- rocksalt CaTe: r2SCAN-L ΔE_f -1.8 eV per atom [lab value: formation enthalpy = -263.6 kJ/mol (B1, 298.15 K)]